Simulation summary

## NiYB2 (Amm2)
DFT-PBEsol results
energy of formation: -0.34 eV per atom

## MoW2Ta (F-43m)
vdW-DF results
energy of formation: -0.11 eV per atom

## Sn3Sc2LuO6 (C2/m)
optPBE-vdW results
energy of formation: -2.64 eV per atom

## Ta2W2Mo (C2/m)
DFT-r2SCAN results
energy of formation: -0.09 eV per atom

## BaAuAs (P-6m2)
PET-OMat-S (machine-learned potential) results
energy of formation: -0.91 eV per atom

## Rb2SeCl4I2 (I4/m)
r2SCAN+D4 results
energy of formation: -1.23 eV per atom

## Sn3PtS3Se5 (P3m1)
r2SCAN+rVV10 results
energy of formation: -0.47 eV per atom

## Ru2Sc3Mg (P4/mmm)
PET-OMat-S (machine-learned potential) results
energy of formation: -0.46 eV per atom

## fergusonite lutetium orthotantalate (C2/c)
DFT-PBEsol results
energy of formation: -3.31 eV per atom

## MgZn7Si4 (P-43m)
r2SCAN+D4 results
energy of formation: 0.08 eV per atom

## Ba2SrSnO (P4/mmm)
DFT-r2SCAN results
energy of formation: -1.64 eV per atom

## NiFeMn (Imm2)
DFT-PBEsol results
remark: doubtful
energy of formation: -0.03 eV per atom

## HgZnSTe (I212121)
PET-MAD-S 1.6+D3(BJ) (machine-learned potential) results
energy of formation: -0.49 eV per atom

## Hf2SiGeO8 (I-4m2)
DFT-HSE06 results
energy of formation: -2.98 eV per atom

## Al3CuNiAuY3 (P-6)
PET-OMat-S (machine-learned potential) results
energy of formation: -0.64 eV per atom

## InMnAgTe3 (P1)
PET-OMat-S (machine-learned potential) results
energy of formation: -0.24 eV per atom

## Mg6GaSn (P4/mmm)
DFT-HSE06 results
energy of formation: -0.11 eV per atom

## B6As (R-3m)
PET-OMAD-S (machine-learned potential) results
energy of formation: -0.16 eV per atom

## Zn3Ag2 (R-3m)
PET-MAD-S 1.6 (machine-learned potential) results
energy of formation: -0.04 eV per atom

## ZrMoN2 (P312)
optB88-vdW results
energy of formation: -1.11 eV per atom

## AlFeMnW (F-43m)
SevenNet-0 (machine-learned potential) results
energy of formation: -0.30 eV per atom

## AlTaZrC (Cm)
DFT-PBEsol results
energy of formation: -0.64 eV per atom

## ZnCd2SSe2 (P3m1)
DFT-r2SCAN results
energy of formation: -0.78 eV per atom

## RuNb2HfN4 (P3m1)
DFT-HSE06 results
energy of formation: -0.74 eV per atom